Calculated properties

Task: estimate the DFT-r2SCAN result for the 18 non-hydroxyl O atoms (those within 4 Å of the defect) at two interstitial H from a split H2 (charge 0; as one H on metal and a hydroxyl; the metals nearest to either H are In at 1.8 Å, Zn at 2.3 Å, Zn at 2.4 Å, In at 2.8 Å and In at 2.8 Å) in amorphous oxide of In and Zn in the atomic ratio 5:1 (remark: not checked against measurements; a learned potential made the glass).
Answer: mean initial-state ΔE$_B$(O 1s) relative to the same atoms with no defect -0.04 eV

Q: What does PBEsol on HSE06 geometries give for a pair made of carbon-site sulfur and silicon-site vanadium in 4H-SiC (P6$_3$mc) (4H polytype, charge 0, spin 3/2, on the quasi-cubic site of C and the quasi-cubic site of Si, about Cs symmetry, nucleus: Si with 4 C at 1.83 to 1.93 Å, 2.71 Å from the atom with the most spin, mean of 2 alike) (remark: the isotropic part lacks core polarization)?
A: The isotropic ²⁹Si hyperfine parameter A$_{iso}$ is -10.7 MHz and the ²⁹Si dipolar hyperfine coupling T (A∥ = a$_{iso}$ + 2T) is -0.44 MHz.

Q: What does LAK on r2SCAN geometries give for an In atom (bonded to 6 O; 2.65 Å from the defect) at interstitial H (charge +1; as a hydroxyl; nearest metals Ga at 2.4 Å, In at 2.6 Å, Zn at 2.9 Å, In at 3.1 Å and In at 3.2 Å) in In-Ga-Zn oxide (amorphous, 5:1:6 metal atomic ratio) (remark: such values missed their lab check, which had only other elements; a learned potential made the glass)?
A: The indium-115 quadrupolar coupling C_Q is -262 MHz.

Task: estimate the HSE06-D3(BJ)//r2SCAN+rVV10 with a CCSD(T) cluster correction result for the reaction O-SiH3* + H2Se → O-SiH2(SeH)* + H2 (co-reactant's ligand exchange; following O-H* + SiH3(NiPr2) → O-SiH3* + HNiPr2; the grafted Si is bonded to one O of the surface) on α-cristobalite SiO$_2$(101) at a hydroxyl coverage of 4.9 nm⁻² (one OH per silanol Si) (cell area 1.63 nm²) (remark: r2SCAN+rVV10 missed its lab check on barriers).
Answer: reaction barrier with respect to the adsorbed initial state 1.95 eV, E$_{TS}$ relative to the separated reactants 1.49 eV and E$_a$,rev (from adsorbed products) 2.31 eV

Q: What does DFT-r2SCAN give for the 36 In atoms in amorphous oxide of In and Zn in the atomic ratio 1:1 (defect-free quenched configuration #6) (remark: not checked against measurements; a learned potential made the glass)?
A: The site-to-site standard deviation of the initial-state indium 1s core-level shift is 0.25 eV, the minimum initial-state ΔBE(In 1s) referenced to the average BE is -0.53 eV and the maximum initial-state In 1s CLS (site BE minus the atoms' mean BE) is 0.48 eV.

Task: estimate the ωB97X-D3(BJ) result for gaseous Ti(NMe2)3(OSiH3) (name: tris(dimethylamido)(siloxo)titanium).
Answer: zero-point energy 7.519 eV

Q: What does B3LYP-D4/C-PCM give for the third intermediate in the aqueous cleavage of the Hf-O bond of Hf(OH)3-OTi(OH)3 (a cluster model of doped or mixed HfO2) by H2O2 (keeping its O-O bond) (3 further explicit waters, etchant at 1 mol/L, a path on which the metal first binds the new group; at this point: with the bond whole and a new group other than water on the metal)?
A: The r(Hf–O_leaving) is 2.210 angstrom.

Q: What does harmonic transition-state theory on optB88-vdW//rev-vdW-DF2 give for the reaction Ti(CH3)2Cp2* → Ti(CH3)2(Cp)* + (Cp)* on Si-terminated C54-TiSi2(111) precovered with 8.8 Si per nm² (supercell area of 1.82 nm²) (remark: the same calculation in rev-vdW-DF2 missed its lab check on clean surfaces' barriers; the search may have missed a lower arrangement of the layer; may be too fast, as any rise to the separated fragments isn't counted)?
A: The log10 of the reaction probability per gas-surface collision at 300 °C is -8.9.